Simulation summary

reaction Co(tmeda)Cl2(g) + 3/2 Si2H6(g) → CoSi2(s) + tmeda(g) + SiCl2(g) + 9/2 H2(g), tmeda: tetramethylethylenediamine; optB88-vdW//rev-vdW-DF2 (remark: this method missed its lab check, putting depositions too far uphill); reaction energy (electronic): -1.03 eV; thermodynamic driving force as ΔG of reaction at 200 °C, each gas at 1 bar: -3.44 eV; thermodynamic driving force as ΔG of reaction at 300 °C, each gas at 1 bar: -3.87 eV; thermodynamic driving force as ΔG of reaction at 400 °C, each gas at 1 bar: -4.31 eV
bare Cu(111), reaction RuO4 → RuO3* + O* at a full inhibitor layer of 1,3-dimethylimidazol-2-ylidene (bound by IMe → C5H7N2* + ½ H2; 3.4 per nm²), less one molecule per cell,, 1.48 nm² cell, gas at 10 Pa; transition-state theory on rev-vdW-DF2//r2SCAN+rVV10 (remark: not checked against measurements; the inhibitors move aside, over an unknown barrier; with estimated vibrations); Arrhenius E$_{a}$ of the reaction from the adsorbed state at 250 °C: 0.68 eV; log10 of the first-order rate constant for reaction of the adsorbed species, in s⁻¹, at 250 °C: 6.6; log10 of the backward rate constant (s⁻¹) at 250 °C: 10.5; log10 of the one-way (forward) rate per site in s⁻¹ at 250 °C, with no reverse reaction: 4.3
gaseous WCl2(NH2)⁺, cation of: amidodichlorotungsten; ωB97M-V//ωB97X-D3(BJ) (remark: a ground state's spin is unsure); spin degeneracy of the electronic ground state: 3
amorphous In-Ga-Zn oxide (In:Ga:Zn = 1:4:1), Ga atom (neighbours O at 1.83, 1.88, 1.89 and 1.90 Å; nearest metal Zn at 2.94 Å; 2.71 Å from the defect) at interstitial H (charge 0; as H on metal; nearest metals Zn at 1.7 Å, Ga at 2.1 Å, Ga at 2.6 Å, Ga at 2.7 Å and Ga at 3.1 Å); r²SCAN (remark: a learned potential made the glass; this form is never the stable one in HSE06); s-channel spin population in the atom's projector augmented-wave sphere: -0.001 electrons; atomic p spin population (PAW sphere): -0.002 electrons; local d spin magnetization in the PAW sphere: 0.000 electrons
Rh(chd) adsorbed on Rh(211), chd: 1,3-cyclohexadiene; optB88-vdW//rev-vdW-DF2 (remark: the same calculation in rev-vdW-DF2 missed its lab check); formation energy, ΔE$_{form}$, using solid Rh, CH$_{4}$ gas and H$_{2}$ gas as references: 4.05 eV
low-density a-InGaZnO$_{4}$ model with ρ = 5.53 g·cm⁻³, O atom (bonded to 2 In and 1 Ga at 1.83 to 2.13 Å), quenched structure 2, no defects; LAK on r2SCAN geometries (remark: such values missed their lab check; a learned potential made the glass); ¹⁷O quadrupolar coupling constant C_Q: 3.99 MHz
TiBr$_{4}$(ads) on TiSi$_{2}$(021) (C49 structure, Si termination, a < c < b); rev-vdW-DF2 (remark: some starts fell apart, so it may be short-lived); change in zero-point vibrational energy (ZPVE) upon adsorption: 0.01 eV; net Bader charge of the adsorbate: -0.14 e; work function change upon adsorption at one adsorbate per 1.36 nm²: 0.12 eV; maximum harmonic vibrational wavenumber of the adsorbate: 371 cm^-1
amorphous In-Ga-Zn oxide (In:Ga:Zn = 1:1:2), O atom (bonded to 3 Zn; to 4 Zn without the defect; 2.59 Å from the defect) at an O vacancy holding one H (charge +1; as H on metal; the missing O was bonded to 1 In, 1 Ga and 2 Zn; nearest metals Zn at 1.9 Å, Ga at 1.9 Å, In at 2.2 Å, Zn at 2.4 Å and In at 3.4 Å); LAK on r2SCAN geometries (remark: such values missed their lab check; a learned potential made the glass); ¹⁷O quadrupolar coupling constant C_Q: 2.74 MHz
zincblende SiGe, complex of P incorporated on the Ge sublattice and H at an interstitial site ($\mathrm{P_{Ge}}$–$\mathrm{H_{i}}$), atomically ordered alloy, global-minimum geometry for each charge state q; r²SCAN (remark: not checked against measurements); V$_{rel}$ (q = 0): -0.1 Å^3; strain derivative of the formation energy in charge state 0 under tensile biaxial strain in the (001) plane: 0 meV/%; strain derivative of the defect formation energy for uniaxial stress along [110] (tensile strain positive), charge state 0, minimum over defect orientations: -15 meV/%; strain derivative of the defect formation energy for uniaxial stress along [110] (tensile strain positive), charge state 0, maximum over defect orientations: 15 meV/%
Si–N bond cleavage by aqueous OH⁻ in the silicon nitride cluster model Si(NH₂)₃-NHSi(OH)₃, 3 extra explicit H2O, [etchant] = 1 M, associative pathway; r2SCAN-D4/SMD//B3LYP-D4 (remark: this method missed its lab check; the change with temperature is unreliable; ωB97M-V's Si-N barriers are far below those from measured etch rates); log10 of the Eyring rate constant per bond (s⁻¹) at 80 °C and 1 M etchant: 5.3
surface reaction CH$_{3}$C(C)C(CH$_{2}$)CH$_{3}$(ads) + O(ads) → CH$_{3}$C(C)C(CH)CH$_{3}$(ads) + OH(ads) on Ru(0001); rev-vdW-DF2 (remark: not checked against measurements); reaction energy with each species adsorbed separately: 0.17 eV
GaP, Ru at an interstitial site ($\mathrm{Ru_{i}}$), dopant-favourable growth limit, μ_Ru − μ_Ru(elemental) = -0.64 eV; r2SCAN with HSE06 band edges (remark: a lower state may be missing; not checked against measurements); ΔE$_{f}$(q = +2) with the Fermi energy at the VBM: 2.24 eV; ΔE$_{f}$(q = +1) with the Fermi energy at the VBM: 2.77 eV; ΔE$_{f}$(q = 0) with the Fermi energy at the VBM: 3.71 eV; ΔE$_{f}$(q = -1) with the Fermi energy at the VBM: 5.56 eV; ΔE$_{f}$(q = -2) with the Fermi energy at the VBM: 7.36 eV; energy of defect formation with the Fermi level at the gap centre: 3.71 eV